- bare W(110) versus amorphous SiO2 with 4.1 OH per nm², initial uptake of bis(cyclopentadienyl)dimethylhafnium after the inhibitor trimethoxy(propyl)silane (100 Pa; a layer with a one-molecule gap in each cell wherever it stays), precursor at 10 Pa: transition-state theory on optB88-vdW//r2SCAN+rVV10 (no better than guessing on published processes) (remark: r2SCAN+rVV10 missed its lab check on sticking probabilities; first steps on ideal surfaces, not a film's selectivity; one patch of a glass that a learned potential made; the slab has a lower form; this approach missed its lab check on selectivity) log10[uptake rate on W(110) / uptake rate on SiO2] at 150 °C 0.0